Calculated properties

ωB97M-V//r2SCAN+rVV10 predicts that the reaction O-H* + Hf(NEtMe)4 → O-Hf(NEtMe)3* + HNEtMe (Hf(NEtMe)4 = tetrakis(ethylmethylamido)hafnium) at a full inhibitor layer of (dimethylamino)trimethylsilane (bound by SiMe3(NMe2) + H* → SiC3H9* + C2H7N; 2.8 per nm²), less one molecule per cell, on a-SiO2 (4.1 OH/nm²) (in-plane cell area 1.45 nm²) (remark: not checked against measurements; from a constrained structure, not a true saddle; one patch of a glass that a learned potential made; the slab has a lower form) has a transition-state energy (relative to the separated reactants) of -0.66 eV and an activation barrier (from the adsorbed state) of 0.27 eV.
HSE06 predicts that the O(i)–B(Si) center in 4H-carborundum [#186] (ground-state structure at each charge state q) (remark: not checked against measurements) has a relaxation volume (charge 0) of 5.5 Å³, a slope of the formation energy with tensile biaxial strain in the (001) plane (charge 0) of -140 meV/%, a slope of the formation energy with tensile strain under uniaxial stress along [100] (charge 0, minimum over orientations) of -123 meV/% and a slope of the formation energy with tensile strain under uniaxial stress along [100] (charge 0, maximum over orientations) of 79 meV/%.
r²SCAN gives an interstitial O2 molecule in amorphous InGaZnO4 of low density (5.53 g/cm³) (at a site beside a void where it rests at charge 0 as a triplet O2 molecule, with O bonded to no metal, and O bonded to no metal) (remark: a learned potential made the glass; not checked against measurements, and a related check on crystals missed; one site in one model; includes a lasting rearrangement of the glass) a transition level below conduction band (0/-2) of 0.33 eV and a transition level below conduction band (-1/-2) of 0.38 eV.
r2SCAN + a wind-force scattering model predicts that the exchange of a host Al atom with a neighboring Al vacancy in tetragonal Ru2Al3 [#139] (Al vacancy-mediated jump 2a→4e of the atom, jump length 2.77 Å, Δ(x, y, z) = (0, 0, -0.19) in units of the lattice vectors) (remark: this method missed its lab check; its sign is often wrong in transition metals) has an electron-wind coefficient K, the wind's effective charge times the resistivity (negative if pushed along the electron flow) (current along the jump) of -92 μΩ cm.
RPBE on r2SCAN geometries predicts that slip by 1/3[-12-10] on (10-10) in Hf [P63/mmc] (under 3% compressive strain along the plane's normal, counting the work against that constant stress) (remark: not checked against measurements) has a unstable stacking fault energy (relaxed only along the normal) of 498 mJ/m².
optB88-vdW//rev-vdW-DF2 predicts that the dissociation of adsorbed CH3CH2CH2C into adsorbed CH3CH2CHC and H on Ru(0001) (remark: the same calculation in rev-vdW-DF2 missed its lab check) has an activation barrier from the adsorbed reactant of 0.42 eV.
r2SCAN with HSE06 band edges predicts that Co(i) in B1 magnesia (dopant-favourable growth limit, μ_Co − μ_Co(elemental) = 0 eV) (remark: a lower state may be missing; an unsure finite-size correction; not checked against measurements) has a formation energy with Fermi level at valence band top (charge +3) of 1.06 eV.
r2SCAN+rVV10 gives the etch step (*Si)2(*SiH)SiH + I(g) → (*Si)2(*SiH)Si• + HI(g) (I• taking H) on hydrogen-passivated Si(100)-2×1 surface with one hydrogen atom on each dimer atom (A_cell = 1.18 nm²) (remark: without the halogen atom's spin-orbit coupling) a zero-point correction to the reaction energy (from the separated reactants to the separated products) of -0.07 eV.
r2SCAN-D4//ωB97X-D3(BJ) predicts that the gas-phase reaction C6H5NH2 + cyclo[CH2SiH2CH2SiH2] → C6H5NHSiH2CH2SiH2CH3 (second reactant: a molecular model of a carbosilane ring of two Si; surface modeled: a low-k organosilicate) (remark: not checked against measurements) has an activation enthalpy at 298 K (from separated reactants, singlet path) of 134.6 kJ/mol.
LDA gives monolayer GeS (SnS type) (at -2% strain along the zigzag axis with the other axis held, in a form with the polar displacement turned along the zigzag axis, on the polar form's lattice) (remark: not checked against measurements) an energy relative to the polar form of 81.93 meV per 4-atom cell.
rev-vdW-DF2//r2SCAN+rVV10 predicts that the reaction N-H* + Ru(EtCp)2 → N-Ru(EtCp)* + EtCpH (Ru(EtCp)2 = bis(ethylcyclopentadienyl)ruthenium) at a full inhibitor layer of trichloro(propyl)silane (bound by Si(nPr)Cl3 + H* → SiC3H7Cl2* + HCl; 2.6 per nm²) on amorphous Si3N4 with 4.3 NH2 and 4.3 NH per nm² (1.16 nm² cell) (remark: not checked against measurements; a higher saddle may lie on the way; its edge-sharing tetrahedra may be unusually reactive; one patch of a glass that a learned potential made; the slab has a lower form) has a transition-state energy (relative to the separated reactants) of 3.34 eV, an activation barrier (from the adsorbed state) of 4.15 eV and a shift of the transition-state energy by the inhibitor (inhibited less uninhibited surface, each at its best site) of 1.72 eV.
GGA-PBEsol gives wurtzite AlN containing 4.17 at.% yttrium relative to total cations (zero external stress, random alloy modelled by one Al46Y2N48 SQS, no domain walls) (remark: the same calculation in r2SCAN+rVV10 missed its lab check) a piezoelectric constant d33 of 7.2 pm/V, a piezoelectric constant d31 of -3.0 pm/V, a piezoelectric constant d15 of -3.6 pm/V and a piezoelectric constant d33,f of a clamped film (along c) of 5.12 pm/V.
rev-vdW-DF2 predicts that acac adsorbed on Si-terminated MnP-type RhSi(011) (axes b < a < c) (acac: acetylacetonate) has a shortest bond from adsorbate O to surface Si of 1.69 Å, a shortest bond from adsorbate C to surface Rh of 2.21 Å, a longest C-C bond length within the adsorbate of 1.52 Å and a longest C-O bond length within the adsorbate of 1.45 Å.
HSE06 gives Ba(Al) in corundum (aluminium oxide) a distance from the Ba atom to its nearest neighbour, O (charge +2) of 2.24 Å, a displacement of the Ba atom from the lattice site (charge +2) of 0.56 Å, a distance from the Ba atom to its nearest neighbour, O (charge +1) of 2.17 Å, a displacement of the Ba atom from the lattice site (charge +1) of 0.57 Å, a distance from the Ba atom to its nearest neighbour, O (charge 0) of 2.16 Å and a displacement of the Ba atom from the lattice site (charge 0) of 0.59 Å.
r²SCAN gives an O atom (bonded to 3 Ga at 1.81 to 1.93 Å) (the higher in coupling of 2 such) in amorphous In-Ga oxide (In:Ga = 1:5) (defect-free, quenched sample 2) (remark: such values missed their lab check; a learned potential made the glass) a quadrupole coupling C_Q of ¹⁷O of 5.20 MHz and a field-gradient asymmetry η of 0.32.
LAK on r2SCAN geometries predicts that an O atom (bonded to 2 In and 2 Zn; 3.25 Å from the defect) at an O vacancy holding one H (charge +1; as H on metal; the missing O was bonded to 1 In and 3 Zn; nearest metals Zn at 1.9 Å, Zn at 2.0 Å, In at 2.3 Å, Zn at 2.4 Å and Zn at 3.1 Å) in a-InZnO (In:Zn = 1:3) (remark: such values missed their lab check; a learned potential made the glass; the sign means little, as η is near 1) has a quadrupole coupling C_Q of ¹⁷O of 1.39 MHz.